First-principles data

transition-state theory on rev-vdW-DF2//r2SCAN+rVV10 gives the reaction [C6H5S]* + HfCp(NMe2)3 → NMe2* + [C6H5S]Hf(C5H5)(NMe2)2 (HfCp(NMe2)3 = (cyclopentadienyl)tris(dimethylamido)hafnium) at a full inhibitor layer of benzenethiol (bound by PhSH → C6H5S* + ½ H2; 5.4 per nm²) on bare copper(111) (10 Pa gas pressure, 1.48 nm² cell) (remark: not checked against measurements; a surface atom is drawn up, over an unknown barrier; an inhibitor lifts off the surface, over an unknown barrier; from a constrained structure, not a true saddle; with estimated vibrations) a Arrhenius activation energy of the reaction from the adsorbed state (250 °C) of 1.47 eV, a log10 of the rate constant of the reaction from the adsorbed state in s⁻¹ (250 °C) of -1.4, a log10 of the reverse rate constant in s⁻¹ (250 °C) of 7.9 and a log10 of the forward rate per site in s⁻¹, ignoring the reverse reaction (250 °C) of -11.7.
r2SCAN on HSE06 geometries gives an oxygen–aluminum divacancy (V<sub>O</sub>–V<sub>Al</sub>) in θ-aluminium oxide (No. 12) (charge +2, spin 3/2, on the Al site with 4 O at a mean 1.77 Å and the O site with 3 Al at a mean 1.83 Å, about Cs symmetry, nucleus: O with 3 Al at 1.79 to 1.94 Å, 4.77 Å from the atom with the most spin, mean of 2 alike) (remark: the ground state is unsure; in a test radical the isotropic part was over 25% off the all-electron value) an isotropic ¹⁷O hyperfine coupling a of -19.3 MHz and an axial ¹⁷O hyperfine coupling b (A∥ = a + 2b) of -22.7 MHz.
DFT-r2SCAN gives the In vacancy next to O-site N (V<sub>In</sub>–N<sub>O</sub>) in indium gallium zinc oxide (No. 10) (Ga and Zn ordered in rows, charge +2, C1 symmetry, local vibrational mode: the 3rd highest of 3) (remark: its lab check passed, but had no case like this) an isotope shift of the harmonic wavenumber (¹⁵N in place of ¹⁴N at the defect's N) of -5.0 cm-1.
harmonic transition-state theory on r2SCAN+rVV10//rev-vdW-DF2 predicts that scission of PO* to O* + P* on MnP-structured RhSi(011) with Si termination (axes b < a < c) (remark: the same calculation in rev-vdW-DF2 missed its lab check on barriers) has a log10 of the forward rate constant in s⁻¹ (200 °C) of 1.3, a log10 of the forward rate constant in s⁻¹ (300 °C) of 3.4, a log10 of the forward rate constant in s⁻¹ (400 °C) of 4.9 and a log10 of the backward rate constant in s⁻¹ (300 °C, per site at unit coverages) of 8.6.
CCSD(T)//ωB97X-D3(BJ) predicts that gaseous PbO (name: lead monoxide) (remark: not checked against measurements) has a vertical ionization energy of 9.71 eV, an adiabatic ionization energy of 9.35 eV, a vertical electron affinity of 0.61 eV, an adiabatic electron affinity of 0.74 eV and an anion vertical detachment energy of 0.72 eV.
harmonic transition-state theory on optB88-vdW//rev-vdW-DF2 gives the reaction CHCHCHCHC* → CHCHCHC* + CH* on Si-terminated TiSi(210) (axes b < c < a) (remark: the same calculation in rev-vdW-DF2 missed its lab check on barriers; the barrier may be too low, as DFT didn't follow the whole path) a log10 of the forward rate constant in s⁻¹ (200 °C) of 0.8, a log10 of the forward rate constant in s⁻¹ (300 °C) of 2.9, a log10 of the forward rate constant in s⁻¹ (400 °C) of 4.5 and a log10 of the backward rate constant in s⁻¹ (300 °C, per site at unit coverages) of 2.2.
DFT-r2SCAN gives interstitial H in non-crystalline In-Zn oxide of metal ratio In:Zn = 1:2 (charge state q = -1, hydroxyl with r(O–In) = 2.24, 2.26, 2.28 Å and r(H···O) = 1.59 Å to the next O) (remark: a learned potential made the glass; this method's wavenumbers just missed their lab check) a harmonic O-H stretch wavenumber of 2930 cm-1, a O-H bond length of 1.005 Å and a Bader charge of H of 0.63 e.
r2SCAN with semicore states gives an In atom (bonded to 6 O at 2.13 to 2.32 Å) in amorphous In-Ga-O with In:Ga = 3:1 (undefected host, quenched structure no. 4) (remark: such values missed their lab check, which had only other elements; a learned potential made the glass; the sign means little, as η is near 1) a quadrupole coupling C_Q of ¹¹⁵In of 184 MHz.
DFT-r2SCAN predicts that silicon-doped o-Hf<sub>0.5</sub>Zr<sub>0.5</sub>O<sub>2</sub> (Pbcn), dopant content 12.5% of cation sites (relaxed lattice parameters and positions (zero stress), one Hf<sub>14</sub>Zr<sub>14</sub>Si<sub>4</sub>O<sub>64</sub> SQS, no configurational averaging) (remark: not checked against measurements) has an energy relative to the antipolar Pbca phase of -73.9 meV per formula unit.
rev-vdW-DF2 gives the CH<sub>2</sub>CHCHCHO/Rh(111) adsorption system (remark: this method missed its lab check) a formation energy (against CH4(g), H2O(g) and H2(g)) of 3.22 eV.
ωB97M-V//ωB97X-D3(BJ) predicts that the vapor-phase elimination of atomic Br from CF<sub>2</sub>BrI to give CF<sub>2</sub>I (remark: not checked against measurements) has a bond dissociation energy at 0 K of 2.66 eV.
HSE06 on r2SCAN+rVV10 geometries predicts that monoclinic (P21/c) Hf0.5Zr0.5O2 with Al on 12.5% of the cation sites and compensating vacancies on 3.12% of the O sites (stress-free, one quasi-random Hf14Zr14Al4O62 cell) (remark: not checked against measurements; the polar phase is strongly distorted; a more distorted form of the stress-free polar phase is lower) has an energy relative to the polar Pca21 phase of -71.1 meV per formula unit.
r2SCAN+rVV10 predicts that the short-circuited CoSi<sub>2</sub>/o-Hf<sub>0.5</sub>Zr<sub>0.5</sub>O<sub>2</sub>/CoSi<sub>2</sub> heterostructure (polar Pca2_1 phase, Co-terminated electrodes, all layers (001)-oriented) (8 cation planes thick, ordered alloy, fluorite-type CoSi2 strained to fit the film, abrupt single-domain model, polarization counted from cubic fluorite, at the interface that the polarization points away from) (remark: not checked against measurements; the electrode is strained by up to 5.1%) has a distance from the film's outermost cations to the electrode's first plane of 2.41 Å, a buckling of the electrode's first plane of 0.00 Å, a Bader charge of the nearer half of the electrode of 3.01 e/nm², a mean Bader charge of the film's outermost O of -1.25 e and a greatest height of the film's O beyond its outermost cations of 1.27 Å.
ωB97M(2)//PBE0-D3(BJ) predicts that the gas-phase reaction SiH2(NHtBu)2 + H2O → SiH2(NHtBu)(OH) + tBuNH2 (remark: not checked against measurements; the barrier from the reactants' complex may be much higher) has an activation enthalpy at 298 K (one step, from separated reactants) of 74.3 kJ/mol.
PBEsol ΔSCF on r2SCAN+rVV10 geometries predicts that a surface Si atom (bonded to 3 Co and 3 Si, and to C of the adsorbate; level with the adsorbate-free surface's top heavy atom) beside intact adsorbed acetylacetone (enol) on bare CoSi2(111), ending in a Si-Co-Si trilayer (coverage 0.91 per nm²) (remark: its lab check passed, but had no case like this) has a core-level Si 2p3/2 binding energy (from the Fermi level, calibrated to one measured line) of 99.49 eV and a core-level Si 2p3/2 binding-energy shift (relative to the substrate's own line) of -0.09 eV.
transition-state theory on ωB97M-V//r2SCAN+rVV10 gives HfCl4 adsorbed on a full inhibitor layer of aniline (bound by aniline + OH* → C6H6N* + H2O; 2.3 per nm²) on hydroxylated monoclinic ZrO<sub>2</sub> (-111) surface with a bridging OH density of 4.5 nm⁻² (10 Pa gas pressure, 1.33 nm² cell) (remark: not checked against measurements; with estimated vibrations) a log10 of the equilibrium fractional coverage by the intact molecule, ignoring reactions (250 °C) of 0.0.
rev-vdW-DF2//r2SCAN+rVV10 predicts that the reaction [C4H9S]* + ZrCl4 → Cl* + [C4H9S]ZrCl3 at a full inhibitor layer of butanethiol (bound by BuSH → C4H9S* + ½ H2; 5.6 per nm²) on clean (100) surface of TiN (A = 1.78 nm² per cell) (remark: not checked against measurements; from a constrained structure, not a true saddle; the reference layer relaxed to a lower form; the top may be a constrained point on the way into the layer) has a transition-state energy (relative to the separated reactants) of 2.60 eV and an activation barrier (from the adsorbed state) of 2.89 eV.
ωB97M-V//ωB97X-D3(BJ) gives the gas-phase reaction HN(CH3)2 + SiH(OSiH3)3 → H2 + Si(OSiH3)3(N(CH3)2) (second reactant: a molecular model of a hydride; surface modeled: silica) a Eckart tunneling factor at the highest transition state (100 °C) of 1.5, a Eckart tunneling factor at the highest transition state (200 °C) of 1.3, a Eckart tunneling factor at the highest transition state (300 °C) of 1.2 and a Eckart tunneling factor at the highest transition state (400 °C) of 1.1.
harmonic transition-state theory on optB88-vdW//rev-vdW-DF2 predicts that the elementary step CCH<sub>2</sub>CHCCCH<sub>2</sub>CHC* + O* → CCHCH<sub>2</sub>CCCHCHC* + OH* on Ir(111) (remark: the same calculation in rev-vdW-DF2 missed its lab check on barriers) has a log10 of the forward rate constant in s⁻¹ (200 °C, per site at unit coverages) of 2.0, a log10 of the forward rate constant in s⁻¹ (300 °C, per site at unit coverages) of 4.0, a log10 of the forward rate constant in s⁻¹ (400 °C, per site at unit coverages) of 5.4 and a log10 of the backward rate constant in s⁻¹ (300 °C, per site at unit coverages) of 3.2.
PBEsol ΔSCF on r2SCAN+rVV10 geometries gives a surface Hf atom (bonded to 4 O, and to F of the adsorbate; 0.8 Å below the adsorbate-free surface's top heavy atom) beside reacted HF (split into F (on Hf) and H (on O)) on bare monoclinic-phase HfO<sub>2</sub> (001) substrate (adsorbed at an areal density of 0.95/nm²) (remark: its lab check passed, but had no case like this; the surface is metastable, as it has a lower form; other products may be lower; less sure for a transition metal in a compound) a core-level Hf 4f7/2 binding-energy shift (relative to the substrate's own line) of 0.03 eV.
ωB97M-V//ωB97X-D3(BJ) predicts that the Sn(NH<sub>2</sub>)<sub>2</sub> + F⁺ dissociation channel of isolated SnF(NH<sub>2</sub>)<sub>2</sub>⁺ (remark: not checked against measurements) has a dissociation energy at 0 K of 13.00 eV.
r2SCAN+rVV10 gives one Cr atom on free-standing monolayer h-BN with a four-atom hole (one N and its three neighbours) (where it lands, in a periodic sheet of 68 atoms) a highest filled level relative to the vacuum (on the atom's side) of -5.85 eV and a lowest empty level relative to the vacuum (on the atom's side) of -5.45 eV.
ωB97M-V/SMD//B3LYP-D4 gives Si-Si bond oxidation in an aqueous medium with HO<sub>2</sub>⁻ as the oxidant (silicon represented by a SiHF<sub>2</sub>-SiH<sub>3</sub> cluster) (reactants plus 3 explicit H2O, etchant conc. 1 M, multistep oxidative route) (remark: this method missed its lab check; the vibrations don't confirm a saddle) a Gibbs energy of the third transition state relative to the separated reactants (Si-O forms and Si-O breaks, 25 °C) of 13.2 kJ/mol.
rev-vdW-DF2 predicts that HNMe2 adsorbed on bare β-Mo2N(001) (coverage 0.69 per nm², intact) (remark: the surface is metastable, as it has a lower form) has a shortest bond from adsorbate N to surface Mo of 2.30 Å.